Calculated properties

crystal & case & functional & remark & result \\
\hline
AlMe2Cl adsorbed on β-Si3N4(10-10) with 4.5 NH2 and 4.5 NH per nm² & associative (non-dissociative) adsorption at 0.76 nm⁻² & r²SCAN+rVV10 & - & net Bader charge on the adsorbate -0.01 e; vacuum level shift on adsorption 0.56 eV \\
Al(NMe2)3 adsorbed on Si(100)-(2×1), with one Cl on each dimer atom & associative (non-dissociative) adsorption at 0.85 nm⁻² & r²SCAN+rVV10 & the gap nearly closes, so it's sensitive to the cell and method; at best metastable, as a reacted form is lower in r2SCAN+rVV10 & net Bader charge on the adsorbate 0.05 e; vacuum level shift on adsorption -0.11 eV \\
SiN(C(CH$_{3}$)(NCH$_{3}$))(CH$_{3}$) adsorbed on the Rh(111) surface & - & rev-vdW-DF2 & - & net Bader charge on the adsorbate 0.99 e; work function change on adsorption (one adsorbate per 1.01 nm²) -1.90 eV; highest harmonic wavenumber of the adsorbate 3069 cm-1 \\
atomic Al adsorbed on Al-terminated Al3Ti(110) & - & rev-vdW-DF2 & - & net Bader charge on the adsorbate 0.03 e; work function change on adsorption (one adsorbate per 1.4 nm²) 0.06 eV; highest harmonic wavenumber of the adsorbate 204 cm-1 \\
Ru(CH2CHCHCH2)(PhEt) adsorbed on Ru(0001) precovered with 7.5 H per nm² & 1.59 nm² cell, PhEt: ethylbenzene & rev-vdW-DF2 & - & net Bader charge on the adsorbate -0.29 e; work function change on adsorption -1.19 eV; highest harmonic wavenumber of the adsorbate 3101 cm-1 \\
SiH$_{4}$(ads) on CoSi$_{2}$(111) (Si-term., 3.6 CO/nm² preadsorbed) & surface cell area 1.12 nm² & rev-vdW-DF2 & - & net Bader charge on the adsorbate 0.00 e; work function change on adsorption -0.12 eV; highest harmonic wavenumber of the adsorbate 2182 cm-1 \\
Sc(cyclo[C(CH2)CHCHCHCH]) adsorbed on Sc/Si-terminated ScSi(010) (axes c < a < b) & - & rev-vdW-DF2 & the program warned about an electronic state & net Bader charge on the adsorbate -0.12 e; work function change on adsorption (one adsorbate per 1.16 nm²) 0.30 eV; highest harmonic wavenumber of the adsorbate 3135 cm-1 \\
trimethyl(pyrrolidino)silane adsorbed on amorphous HfO2 with 6.7 OH per nm² & coverage 0.84 per nm², intact & r²SCAN+rVV10 & one small patch, and a learned potential made the glass & net Bader charge on the adsorbate 0.02 e; vacuum level shift on adsorption -0.36 eV \\
CH3COOH on the clean Ti(0001) surface & associative (non-dissociative) adsorption at 0.84 nm⁻² & r²SCAN+rVV10 & the slab's magnetism is unchecked; the slab's magnetism is probably much exaggerated; at best metastable, as a reacted form is lower in r2SCAN+rVV10; some Bader basins are ill defined & net Bader charge on the adsorbate -1.34 e \\
SiF2N(CH3)2 adsorbed on Si-terminated NbSi2(10-12) & - & rev-vdW-DF2 & - & net Bader charge on the adsorbate -0.54 e; work function change on adsorption (one adsorbate per 1.53 nm²) -0.29 eV; highest harmonic wavenumber of the adsorbate 3048 cm-1 \\
CH$_{2}$NCH* on Si-terminated NiSi$_{2}$(111) & - & rev-vdW-DF2 & the surface itself rearranges & net Bader charge on the adsorbate -1.71 e; work function change on adsorption (one adsorbate per 1.15 nm²) -0.31 eV; highest harmonic wavenumber of the adsorbate 3019 cm-1 \\
Zr(N(CH3)2)Cp adsorbed on Si-terminated ZrSi2(021) (axes c < a < b) & - & rev-vdW-DF2 & - & net Bader charge on the adsorbate 0.49 e; work function change on adsorption (one adsorbate per 0.92 nm²) -1.08 eV; highest harmonic wavenumber of the adsorbate 3157 cm-1 \\
HCl adsorbed on Al/Sc-terminated Al3Sc(111) precovered with 8.6 Cl per nm² & 1.16 nm² cell & rev-vdW-DF2 & - & net Bader charge on the adsorbate -0.02 e; work function change on adsorption 0.13 eV; highest harmonic wavenumber of the adsorbate 2724 cm-1 \\
HF adsorbed on TiN(111) with a full monolayer of NH at the next N lattice sites & associative (non-dissociative) adsorption at 1.08 nm⁻² & r²SCAN+rVV10 & an idealized termination & net Bader charge on the adsorbate -0.07 e; work function change on adsorption 0.76 eV \\
F* on Mo(110) with 6.2 pre-adsorbed O* per nm² & surface cell area 1.12 nm² & rev-vdW-DF2 & - & net Bader charge on the adsorbate -0.70 e; work function change on adsorption 0.12 eV; highest harmonic wavenumber of the adsorbate 381 cm-1 \\
SiH3SiH2 adsorbed on Si-terminated C49-TiSi2(021) (axes a < c < b) & - & rev-vdW-DF2 & - & net Bader charge on the adsorbate -0.32 e; work function change on adsorption (one adsorbate per 1.36 nm²) -0.20 eV; highest harmonic wavenumber of the adsorbate 2115 cm-1 \\
SiF2CH3 adsorbed on Si-terminated tetragonal MoSi2(112) precovered with 14.5 F per nm² & 1.24 nm² cell & rev-vdW-DF2 & the surface itself rearranges; the layer rearranges into a higher form than its reference, and a lower one may exist; an adsorbed state may be short-lived; the layer has a lower arrangement that the search missed; may include a further rebuilding of the surface & net Bader charge on the adsorbate 0.24 e; work function change on adsorption -0.25 eV; highest harmonic wavenumber of the adsorbate 3075 cm-1 \\
Ni/Si-terminated NiSi(111) with adsorbed CH & - & rev-vdW-DF2 & - & net Bader charge on the adsorbate -1.69 e; work function change on adsorption (one adsorbate per 1.16 nm²) -0.14 eV; highest harmonic wavenumber of the adsorbate 3003 cm-1 \\
Ru(cyclo[CH2CHCHCHCHCH])(CO)3 adsorbed on Al-terminated RuAl(100) & - & rev-vdW-DF2 & some starts fell apart, so it may be short-lived & net Bader charge on the adsorbate -2.60 e; work function change on adsorption (one adsorbate per 1.61 nm²) 0.83 eV; highest harmonic wavenumber of the adsorbate 3064 cm-1 \\
AlMe2Cl adsorbed on hydroxylated wurtzite ZnO(0001), with 5.6 bridging OH per nm² & associative (non-dissociative) adsorption at 0.92 nm⁻² & r²SCAN+rVV10 & the slab has an unscreened polarization field; at best metastable, as a reacted form is lower in r2SCAN+rVV10; a bond of the surface opens & net Bader charge on the adsorbate 0.09 e; vacuum level shift on adsorption 1.17 eV \\
pyrrole adsorbed on bare NiAl(110) & coverage 1.08 per nm², intact & r²SCAN+rVV10 & - & net Bader charge on the adsorbate 0.05 e; work function change on adsorption -0.66 eV \\
AlMe2Cl adsorbed on hydroxylated hexagonal La2O3(0001), with 10.0 OH per nm² & associative (non-dissociative) adsorption at 0.83 nm⁻² & r²SCAN+rVV10 & one of several forms of this termination; the surface is metastable, as it has a lower form & net Bader charge on the adsorbate 0.01 e; vacuum level shift on adsorption 0.89 eV \\
Mo((CH3)3CNH)(NH) adsorbed on Mo/N-terminated β-Mo2N(001) & - & rev-vdW-DF2 & - & net Bader charge on the adsorbate -0.57 e; work function change on adsorption (one adsorbate per 1.08 nm²) -0.88 eV; highest harmonic wavenumber of the adsorbate 3419 cm-1 \\
pyridine adsorbed on bare cubic TaN(100), distorted & associative (non-dissociative) adsorption at 0.65 nm⁻² & r²SCAN+rVV10 & the thin slab distorts; the surface is metastable, as it has a lower form & net Bader charge on the adsorbate -1.06 e; work function change on adsorption -0.02 eV \\
Al/Co-terminated CoAl(110) with adsorbed CH$_{2}$CC & - & rev-vdW-DF2 & - & net Bader charge on the adsorbate -0.96 e; work function change on adsorption (one adsorbate per 0.91 nm²) -0.27 eV; highest harmonic wavenumber of the adsorbate 3124 cm-1 \\
Hf/N-terminated HfN(100) with adsorbed Hf(CH$_{2}$)(CH$_{3}$) & - & rev-vdW-DF2 & - & net Bader charge on the adsorbate -0.54 e; work function change on adsorption (one adsorbate per 1.03 nm²) 0.42 eV; highest harmonic wavenumber of the adsorbate 2990 cm-1 \\
CpH adsorbed on hydroxylated α-Al2O3(0001), with 15.3 bridging OH per nm² & associative (non-dissociative) adsorption at 0.73 nm⁻² & r²SCAN+rVV10 & - & net Bader charge on the adsorbate 0.03 e; vacuum level shift on adsorption 0.02 eV \\
SiH$_{3}$ on clean anatase TiO$_{2}$(101) & associative (non-dissociative) adsorption at 0.86 nm⁻² & r²SCAN+rVV10 & a self-trapped state could be lower; the gap nearly closes, so it's sensitive to the cell and method & net Bader charge on the adsorbate 0.86 e; vacuum level shift on adsorption -0.56 eV; magnitude of the adsorbate's Hirshfeld spin moment 0.00 μB \\
tricarbonyl(1,3-cyclohexadiene)ruthenium adsorbed on α-cristobalite SiO2(101) with 4.9 single silanols per nm² & coverage 0.61 per nm², intact & r²SCAN+rVV10 & - & net Bader charge on the adsorbate 0.04 e; vacuum level shift on adsorption 0.06 eV \\
tricarbonyl(1,3-cyclohexadiene)ruthenium adsorbed on W(110), with half a layer of O in threefold hollows (2×1) & associative (non-dissociative) adsorption at 0.88 nm⁻² & r²SCAN+rVV10 & a bond of the surface opens & net Bader charge on the adsorbate -1.43 e; work function change on adsorption -1.01 eV \\
GaCl$_{3}$ on a fluorinated bixbyite In$_{2}$O$_{3}$(111) slab with 10.1 surface F per nm² & associative (non-dissociative) adsorption at 0.56 nm⁻² & r²SCAN+rVV10 & one of several forms of this termination; a bond of the surface opens & net Bader charge on the adsorbate 0.10 e; vacuum level shift on adsorption 0.22 eV \\
AlMe2Cl adsorbed on bare InP(110) & coverage 0.68 per nm², intact & r²SCAN+rVV10 & - & net Bader charge on the adsorbate 0.05 e; vacuum level shift on adsorption 0.07 eV \\